DFT (LDA) gives a Bi substitutional on Ti in rock salt titanium nitride in Fm-3m (1 in every 16 substituted) (remark: doubtful: it includes the strain energy of another functional's geometry) a substitution energy of 9.85 eV.

EAM (force field) predicts that FeCoPtNi in P4mm has a shear modulus (Hill average) of 46.96 GPa, a Young's modulus (Hill average) of 129.3 GPa, an elastic constant C11 of 265.5 GPa, an elastic constant C12 of 128.3 GPa, an elastic constant C13 of 170.4 GPa and an elastic constant C33 of 167.4 GPa.

DFT-HSE06 predicts that the (010) face of ordered Sn0.5Si0.5O2 in P2_1/c (slab thickness = 6.8 Å) has an ionization potential of 9.12 eV.

MACE-MPA-0 (machine-learned potential) predicts that a neutral Mg self-interstitial in MgCdSn2O6 in R3 (40-atom supercell, referenced to the pure elements) has a defect formation energy of -0.74 eV.